DFT results

| formula | space group | case | method | remark | isotropic ⁶⁹Ga hyperfine coupling a [MHz] | axial ⁶⁹Ga hyperfine coupling b (A∥ = a + 2b) [MHz] |
|---|---|---|---|---|---|---|
| wurtzite gallium nitride | - | V_N–V_Ga center, charge +2, spin 1, about Cs symmetry, nucleus: Ga with 4 N at 1.93 to 1.94 Å, 1.93 Å from the atom with the most spin, mean of 2 alike | HSE06 | the isotropic part lacks core polarization | -49.3 | 2.20 |
| monoclinic gallium oxide | - | Hᵢ–V_Ga center, charge -1, spin 1/2, on the Ga site with 4 O at a mean 1.84 Å, about Cs symmetry, nucleus: Ga with 4 O at 1.82 to 1.86 Å, 4.27 Å from the atom with the most spin | r2SCAN on HSE06 geometries | the isotropic part lacks core polarization; in a test radical the isotropic part was over 25% off the all-electron value | -5.83 | 0.43 |
| monoclinic IGZO (InGaZnO₄) | P2/m | V_O–V_Ga center, Ga and Zn ordered in rows, charge 0, spin 1/2, on the O site with 2 Ga and 2 Zn at a mean 1.99 Å, about C1 symmetry, nucleus: Ga with 5 O at 1.87 to 2.17 Å, 1.88 Å from the atom with the most spin | PBEsol on HSE06 geometries | the isotropic part lacks core polarization | -76.7 | -0.42 |